Computed values

[Stillinger-Weber (force field)] rhombohedral ordered Cd0.5Hg0.5Te (space group R3m), -0.5% axial strain in the [1-100] direction: elastic strain energy = 0.121 meV/atom, tension-positive uniaxial stress = -0.232 GPa
[PET-OMAD-S (machine-learned potential)] tetragonal Na2La2Si3O10 (space group I4/mmm), biaxially strained by -2.4% in the (001) plane, cell otherwise fixed: elastic strain energy = 15.32 meV/atom, average in-plane stress (tensile positive) = -8.957 GPa
[Stillinger-Weber (force field)] CdZnSSe (space group P3m1), +3% biaxial strain in the (11-20) plane: elastic strain energy = 16.27 meV/atom, average in-plane stress (tensile positive) = 3.527 GPa
[MACE-MPA-0 (machine-learned potential)] tetragonal calcium lead titanium oxide CaPbTi2O6 (space group P4mm), +0.75% axial strain in the [110] direction: elastic strain energy = 0.271 meV/atom, tension-positive uniaxial stress = 0.857 GPa
[PET-MAD-S 1.6 (machine-learned potential)] orthorhombic ordered W0.8Mo0.2 (space group Fmmm), biaxially strained by -1.5% in the (100) plane, cell otherwise fixed: elastic strain energy = 12.11 meV/atom, average in-plane stress (tensile positive) = -8.371 GPa
[MACE-MPA-0 (machine-learned potential)] monoclinic tungsten molybdenum silicide W2MoSi6 (space group C2/m), -0.5% biaxial strain parallel to (001): elastic strain energy = 1.293 meV/atom, average in-plane stress (tensile positive) = -3.074 GPa
[DFT (PBEsol)] cubic Mg3CTe (space group Pm-3m), biaxially strained by +2.4% in the (001) plane, cell otherwise fixed: elastic strain energy = 10.31 meV/atom, average in-plane stress (tensile positive) = 3.681 GPa
[GFN1-xTB (tight binding)] trigonal GaAl5PAs5 (space group P3m1), -1.5% biaxial strain parallel to (0001): elastic strain energy = 3.938 meV/atom, average in-plane stress (tensile positive) = -2.240 GPa
[r2SCAN meta-GGA] orthorhombic Ti2Pt2GeSi (space group Pmn21), -0.5% axial strain in the [010] direction: elastic strain energy = 0.303 meV/atom, tension-positive uniaxial stress = -1.036 GPa
[PET-MAD-S 1.6 (machine-learned potential)] GaAl3N4 (space group Pm), -2% uniaxial strain along [100]: elastic strain energy = 4.401 meV/atom, tension-positive uniaxial stress = -6.504 GPa
[DFT (PBE)] tetragonal strontium lead titanium oxide SrPbTi2O6 (space group P4/mmm), +1.2% biaxial strain parallel to (001): elastic strain energy = 3.498 meV/atom, average in-plane stress (tensile positive) = 3.673 GPa
[DFT (PBEsol)] trigonal sodium lithium hydride NaLi2H3 (space group P-3m1), +1% axial strain in the [11-20] direction: elastic strain energy = 0.197 meV/atom, tension-positive uniaxial stress = 0.652 GPa
[PET-MAD-S 1.6+D3(BJ) (machine-learned potential)] monoclinic WMo3S2Se6 (space group Cm), -1.5% biaxial strain parallel to (100): elastic strain energy = 6.725 meV/atom, average in-plane stress (tensile positive) = -3.546 GPa
[PBE+D3(BJ)] trigonal ordered SnS0.5Se1.5 (space group P-3m1), -1.5% biaxial strain parallel to (0001): elastic strain energy = 4.448 meV/atom, average in-plane stress (tensile positive) = -1.942 GPa
[GFN1-xTB (tight binding)] WMoS4, sheet, +3% uniaxial strain in its plane, at right angles to a shortest lattice vector: elastic strain energy = 7.455 meV/atom, uniaxial stress (tension positive) = 2.548 N/m
[PET-MAD-S 1.6 (machine-learned potential)] α-boron, -1.5% axial strain in the [1-100] direction: elastic strain energy = 2.129 meV/atom, tension-positive uniaxial stress = -6.449 GPa
[DFT (PBE)] Mg5Zn3O8 (space group R3m), -1% biaxial strain in the (0001) plane: elastic strain energy = 2.450 meV/atom, average in-plane stress (tensile positive) = -3.707 GPa
[PET-OMat-S (machine-learned potential)] A-type lutetium oxide (space group P-3m1), +1.5% biaxial strain parallel to (0001): elastic strain energy = 5.214 meV/atom, average in-plane stress (tensile positive) = 4.283 GPa
[HSE06 hybrid DFT] chalcopyrite magnesium silicon nitride, +1.6% axial strain in the [001] direction (remark: doubtful: it includes the strain energy of another functional's geometry): elastic strain energy = 1.975 meV/atom
[DFT (PBE)] trigonal tantalum niobium vanadium nitride Ta3NbV2N6 (space group P321), +0.8% biaxial strain parallel to (0001): elastic strain energy = 2.768 meV/atom, average in-plane stress (tensile positive) = 5.096 GPa
[MACE-MPA-0+D3(BJ) (machine-learned potential)] tetragonal Cs2Sn2Cl3Br3 (space group P-4m2), uniaxial [100] strain of +3.6%, laterally clamped: elastic strain energy = 6.733 meV/atom, tension-positive uniaxial stress = 1.532 GPa
[GFN1-xTB (tight binding)] trigonal InGa3N3As (space group P3m1), +1.2% axial strain in the [0001] direction: elastic strain energy = 0.871 meV/atom, tension-positive uniaxial stress = 1.390 GPa
[DFT (PBEsol)] monoclinic cadmium zinc tungsten oxide CdZnW2O8 (space group P2), -2% biaxial strain parallel to (001): elastic strain energy = 6.649 meV/atom, average in-plane stress (tensile positive) = -4.414 GPa
[DFT (PBE)] orthorhombic Zn3SeTe2 (space group Cmc21), +3% biaxial strain parallel to (001): elastic strain energy = 13.60 meV/atom, average in-plane stress (tensile positive) = 2.732 GPa